First-principles data

ωB97M-V/C-PCM//B3LYP-D4 run on Si–O bond cleavage in Si(OH)₃-OB(OH)₂ (a borosilicate glass cluster model) by HF₂⁻ in aqueous solution, 1 M etchant, 3 more waters treated explicitly, associative channel (remark: this method missed its lab check) finished: ΔG(separated reactants → product complex) at 25 °C = -8.9 kJ mol⁻¹
PBEsol + Boltzmann transport with a constant mean free path run on Nb3Ru5B2 (P4/mbm), r2SCAN structure (remark: not checked against measurements) finished: transverse ordinary magnetoresistance Δρ/ρ_0 (three-axis mean, B × mean free path = 100 T·nm) = 0.57 %, transverse ordinary magnetoresistance Δρ/ρ_0 (three-axis mean, B × mean free path = 1000 T·nm) = 30 %, relative resistivity change from orbital motion in a longitudinal magnetic field, averaged over three axes at Bℓ = 100 T nm = 0.36 %, relative resistivity change from orbital motion in a longitudinal magnetic field, averaged over three axes at Bℓ = 1000 T nm = 15 %
DFT (PBEsol) run on bare AlN(10-10), band of the antisymmetric N-C stretch of CH3 bonded to N (mixed with the skeletal bend at Al bonded to four N; one mode per cell) at the reacting site after the step SiMe3(NMe2) → SiMe3* + NMe2*, 0.9 nm² cell (remark: not checked against measurements; the product may have lower forms; rough, from few k-points) finished: absolute IR intensity A per cell (E ∥ surface, both directions summed) = 150 km/mol
HSE06-D3(BJ)//r2SCAN+rVV10 run on hydroxylated α-cristobalite SiO₂(101) with 4.9 single silanols per nm², reaction O-AlCl2* + H2O → O-AlCl(OH)* + HCl (co-reactant's ligand exchange; following O-H* + AlCl3 → O-AlCl2* + HCl; the grafted Al is bonded to one O and one OH of the surface), 1.63 nm² supercell (remark: r2SCAN+rVV10 missed its lab check on barriers; a higher saddle may lie on the way) finished: forward reaction barrier from the adsorbed state = 1.16 eV, transition state energy with respect to the isolated reactants = 0.21 eV, reverse activation energy from the adsorbed products = 0.42 eV, overall kinetic barrier for reaction and desorption (largest cumulative climb between any state and a later one) = 1.25 eV
rev-vdW-DF2//r2SCAN+rVV10 run on ZrO₂(1̄11) (monoclinic, fluorinated surface, 18.0 F/nm²), reaction Zr* + 4 F* + CO(g) → Zr vacancy + ZrF4(CO)(g) at a top Zr atom (originally bonded to already come out onto the surface, 6.4 Å from its site, and has 6 F), 1.33 nm² cell of a rebuilt version of the surface (remark: not checked against measurements; the surface has many rebuilt forms, and lower ones may exist; the surface is metastable, as it has a lower form) finished: overall ΔE per removed atom = 1.74 eV
PBEsol ΔSCF on r2SCAN+rVV10 geometries run on Ru(0001), with a quarter layer of O in hcp hollows (2×2), surface Ru atom (bonded to H, O and 9 Ru, and to B of the adsorbate; 1.0 Å below the adsorbate-free surface's top heavy atom) beside intact adsorbed BH3, coverage 0.99 per nm² (remark: its lab check passed, but had no case like this; at best metastable, as a reacted form is lower) finished: ruthenium 3d5/2 electron binding energy below the Fermi level after calibration against a single experimental peak = 280.22 eV, Ru 3d5/2 binding energy shift relative to the substrate peak = 0.23 eV
ωB97M-V/SMD//B3LYP-D4 with 12 explicit outer waters run on [SnF₅(H₂O)]⁻ in aqueous solution, octahedrally coordinated, singlet spin state finished: intrinsic atomic orbital charge summed over the explicit outer waters = -0.01 e
HSE06-D3(BJ)//r2SCAN+rVV10 with a ωB97M-V cluster correction run on slab of Si(111) whose top-layer atoms are each capped with one Br, etch step (*Si)3SiBr + HF(g) → (*Si)3SiF + HBr(g) (HF replacing Br), cell area 1.15 nm² (remark: not checked against measurements) finished: adsorption energy E_ads before reaction (negative = exothermic) = -0.16 eV, overall reaction energy (isolated reactants to isolated products) = -0.08 eV, ΔE_rxn from isolated reactants to adsorbed products (before desorption) = -0.35 eV, energy required to desorb the volatile reaction product = 0.27 eV
HSE06 on r2SCAN geometries run on low-density amorphous structure of InGaZnO₄ at 4.75 grams per cubic centimetre, O atom (neighbours Ga at 1.91 Å (which has 4 O), Zn at 1.95 Å (4 O), In at 2.15 Å (5 O), In at 2.49 Å (5 O); H at 2.24 Å; 2.24 Å from the defect) at interstitial H (charge 0; as H on metal; nearest metals In at 2.3 Å, In at 2.5 Å, In at 2.6 Å, Ga at 2.7 Å and In at 2.8 Å) (remark: a learned potential made the glass; the structure isn't a minimum in HSE06; this form is never the stable one in HSE06) finished: oxygen-17 isotropic hyperfine coupling (HFC) = -22.5 MHz, ¹⁷O HFC tensor principal value of least magnitude = -9.1 MHz, ¹⁷O hyperfine principal value (intermediate in magnitude) = -9.2 MHz, largest-magnitude ¹⁷O A-tensor principal component = -49.3 MHz
DFT (PBEsol) run on cubic cadmium telluride (CdTe) (F4̄3m, #216), under [110] uniaxial tensile stress (remark: not checked against measurements) finished: ε_eng at peak tensile stress = 20 %
r2SCAN+rVV10 run on Ag(111)-supported W5 cluster (remark: this method missed its lab check; reactions weren't searched for, so a lower one may exist) finished: energy difference E(surface bonds broken) − E(lowest intact form) = -2.31 eV
DD-PBE0 run on H_i in amorphous In₂O₃ (remark: a learned potential made the glass; not checked against measurements; some of its traps are shallow in r2SCAN, and may ionise in a larger cell) finished: standard deviation of the (+1/-1) charge transition level over sites = 0.28 eV, std. dev. of ε(+1/-1) across sites, each charge state taken after any hop to lower energy = 0.27 eV
r2SCAN-D4/SMD//B3LYP-D4 run on the aqueous cleavage of the Ge-Ge bond of Ge(GeH3)F2-GeH3 (a cluster model of germanium) by OH⁻, 3 further explicit waters, etchant at 1 mol/L, associative path (remark: this method missed its lab check) finished: complexation free energy at 25 °C (reactant complex minus separated reactants) = 34.0 kJ mol⁻¹, ΔG of the first intermediate (adduct) vs. separated reactants at 25 °C = -41.0 kJ mol⁻¹, Gibbs free energy change at 25 °C from the separated reactants to the second intermediate, with the bond broken and a new group bonded to the central atom = 46.6 kJ mol⁻¹, Gibbs free energy of TS3 (H transfer) relative to the separated reactants at 25 °C = 50.5 kJ mol⁻¹, ΔG(separated reactants → product complex) at 25 °C = -52.0 kJ mol⁻¹
ωB97M-V//ωB97X-D3(BJ) run on gas-phase dissociative electron attachment e⁻ + Te(NHMe)2 → Te(NHMe)⁻ + NHMe (remark: not checked against measurements) finished: thermochemical onset at 0 K = 0.45 eV
r2SCAN+rVV10 run on fluorosilicate glass (SiOF) with 7% F (modelled as Si36F8O68), one Ar atom, at one cell's lowest site, centred 3.15 Å from the nearest atom of the undisturbed glass, closest contact Ar to F 3.17 Å, at rest (remark: the glass is a bond-switching model) finished: Bader charge on Ar = 0.00 e, largest single-atom displacement of the glass network = 0.04 Å, strain energy of the glass network = 0.00 eV
r2SCAN meta-GGA run on non-crystalline In–Ga–Zn oxide with [In]:[Ga]:[Zn] = 2:3:1, In atom (bonded to 6 O; 3.11 Å from the defect) at an O vacancy holding two H (charge +2; as one H on metal and a hydroxyl; the missing O was bonded to 2 In, 1 Ga and 1 Zn; nearest metals Ga at 1.8 Å, In at 2.2 Å, Zn at 2.5 Å, In at 2.5 Å and In at 3.6 Å) (remark: not checked against measurements; a learned potential made the glass; without the cell's charged background, about 0.2 eV higher per unit of positive charge; with the core hole its sign may differ) finished: initial-state In 1s core-level binding energy shift relative to the In average in the defect-free film = 0.05 eV, ΔE_B(In 1s, initial state) with respect to the same site in the defect-free cell = 0.44 eV
HSE06 + Boltzmann transport with a constant mean free path run on cubic Fe₄LaP₁₂ (Im3̄, #204), DFT-r2SCAN optimised crystal structure (remark: the same calculation in r2SCAN missed its lab check) finished: ordinary low-field Hall coefficient R_H at 295 K (negative for electrons) = 2.24 ×10⁻¹⁰ m³/C
r2SCAN meta-GGA run on zinc-blende gallium arsenide, As(Ga)-O(As), charge state +1 (remark: such values missed their lab check; one k-point can split like atoms by about 0.3 eV) finished: As 3d binding energy shift relative to defect-free bulk in the initial-state approximation (single atom 1.6 Å from the defect centre) = 1.33 eV, initial-state As 3d core-level binding-energy shift relative to the perfect crystal, averaged over 3 atoms 3.4 Å from the defect center = 0.67 eV, initial-state As 3d core-level binding-energy shift relative to the perfect crystal, averaged over 5 atoms 3.9 Å from the defect center = 0.26 eV, initial-state As 3d core-level binding-energy shift relative to the perfect crystal, averaged over 3 atoms 4.7 Å from the defect center = 0.14 eV
PBEsol ΔSCF on r2SCAN+rVV10 geometries run on hydroxylated wurtzite ZnO(0001) (5.6 bridging OH/nm²), Cl atom (bonded to Zn of the surface) of reacted SiMe3Cl (split into C3H9Si (on O) and Cl (on Zn)), coverage 0.92 × 10¹⁴ cm⁻² (remark: not checked against measurements; the slab has an unscreened polarization field; other products may be lower) finished: Cl 2p3/2 binding energy minus that of Cl bonded to Si in gaseous SiMe3Cl = -3.69 eV
DD-PBE0 run on F_O in amorphous Ga-Zn oxide (Ga:Zn = 1:5), at the oxygen site bound to gallium at 1.82 and 1.84 Å and to zinc at 1.98 Å before defect formation (remark: a learned potential made the glass; not checked against measurements; one site in one model; the ion has left its site, so it's more like an interstitial near a neutral vacancy) finished: transition level ε(1+/1-) measured down from the CBM = 0.28 eV
rev-vdW-DF2 run on Br-transfer step from adsorbed MoOBr₂ to the Mo(111) surface, MoOBr₂* → MoOBr* + Br* (remark: the saddle has no imaginary mode on a rigid slab) finished: Mo-Br bond length in the transition state (breaking bond) = 2.89 Å, net Bader charge of the adsorbate at the transition state = -1.33 e, ZPE(TS) − ZPE(reactant state) = -0.01 eV
LAK run on CaCu4In (F-43m), r2SCAN structure finished: Fermi velocity averaged over the Fermi surface = 6.14 ×10⁵ m/s
r2SCAN meta-GGA run on Cu substituting for Co at the coincidence interface of Si-terminated CoSi2(111) with Ti(0001), substituting on the most compressed Co site, one solute atom per 0.86 nm², matched at 7:12 surface cells, rotated by 10.9°, Ti strained by -2.2% and -2.2% (remark: not checked against measurements; an idealized interface, with no sites tried inside the Ti; the partner has distorted; the host has moments that may be an artifact; the interface was relaxed in a higher electronic state) finished: impurity segregation energy with respect to a substitutional lattice site in bulk CoSi₂ (negative if bound) = 0.27 eV
r2SCAN+rVV10 run on amorphous phase of Si₄O₅N₂, reaction Si-O + H2O → Si-OH + H-O of one molecule with one Si-O bond, one bond chosen as representative, 1.62 Å long, coordination 3 O + 1 N at the attacked Si and 2 Si at the leaving O, angle at that O 124° (remark: a learned potential made the glass; rough, as the saddle's unstable mode wasn't resolved; the attacked bond doesn't fully break; a higher saddle may lie on the way) finished: zero-point correction to E_TS, with the free gas and the empty glass as reference = 0.07 eV